TlKRb2Br6 (space group #14) by r2SCAN+rVV10 => theoretical lowest direct bandgap including spin-orbit interaction 2.18 eV
KLiCu2Cl4 (space group I222) by r2SCAN+rVV10 => conduction-band effective mass 0.65 mₑ
SnRh3B (space group #140) by DFT-r2SCAN => DOS at EF with SOC 0.27 per eV per atom
ScMn2SiC (space group Cmcm) by DFT-r2SCAN => lightness (L*) 75, CIE 1976 a* coordinate -1, color parameter b* 4, C*ab 5
Y2TiIr3Si4 (space group P-4m2) by DFT-r2SCAN => second-order elastic constant C11 204 GPa, second-order elastic constant C12 142 GPa, second-order elastic constant C13 147 GPa, second-order elastic constant C33 240 GPa, second-order elastic constant C44 49.9 GPa, second-order elastic constant C66 43.8 GPa
NaPuBe2H8 (space group P-3) by DFT-r2SCAN => electric field gradient (EFG) Vzz at sodium nuclei -1.58 ×10²¹ V/m², asymmetry parameter η of the Na EFG tensor 0.00, unsigned quadrupole coupling constant (QCC) of Na 3.96 MHz, highest zero-field quadrupole resonance frequency of the Na nuclei 1.98 MHz, electric field gradient (EFG) Vzz at beryllium nuclei 0.33 ×10²¹ V/m², asymmetry parameter η of the Be EFG tensor 0.00
PtZn3Sm4Ba4O15 (space group #186) by DFT-r2SCAN => conduction-band effective mass 7.40 mₑ
Sn4Cu4Sc3 (space group #71) by DFT-r2SCAN => ε2 at 3 eV excluding the intraband (Drude) term 15, ε2 at 5 eV excluding the intraband (Drude) term 9.6
C10H8N2O2S2Sn (space group #2), recoil-free γ-ray resonance absorption by tin-119 by r2SCAN+rVV10 => tin isomer shift referenced to SnO2 or CaSnO3 3.08 mm/s, quadrupolar splitting for Sn 2.10 mm/s, electric field gradient (EFG) Vzz at tin nuclei -24.3 ×10²¹ V/m², asymmetry parameter η of the Sn EFG tensor 0.51
BiInAg (space group #216) by r2SCAN+rVV10 => ε2 at 0.5 eV excluding the intraband (Drude) term 25, ε2 at 0.75 eV excluding the intraband (Drude) term 26, ε2 at 1 eV excluding the intraband (Drude) term 29, ε2 at 1.25 eV excluding the intraband (Drude) term 51, ε2 at 1.5 eV excluding the intraband (Drude) term 25, ε2 at 2 eV excluding the intraband (Drude) term 12
C9H19B10N (space group #2) by DFT-HSE06 => theoretical bandgap 5.11 eV
Ba2Al2As3 (space group C2/m) by r2SCAN+rVV10 (remark: metallic, and in good metals electrons carry most of the heat) => B/G 2.19, compressional wave velocity 3.83 km/s, speed of sound (transverse waves) 2.04 km/s, average sound velocity 2.28 km/s, Debye temperature (ΘD) 224 K, theoretical minimum κL 0.48 W/(m·K)
PtRh2V (space group #38) by DFT-r2SCAN => DOS(EF) 0.76 per eV per atom
Fe3AmB4O12 (space group #5) by r2SCAN+U => iron 3d occupation number per atom 5.6, occupied Fe 3d band centre relative to the VBM -6.97 eV, americium 6d occupation number per atom 1.1, occupied Am 6d band centre relative to the VBM -4.73 eV, americium 5f occupation number per atom 6.2, occupied Am 5f band centre relative to the VBM -0.51 eV
MnPd2Cu (space group P4/mmm) by DFT-r2SCAN => average Bader charge of Mn 0.91 e, average Bader charge of Pd -0.52 e, average Bader charge of Cu 0.12 e
RbCs2PO4 (space group #44) by DFT-HSE06 => theoretical bandgap 4.75 eV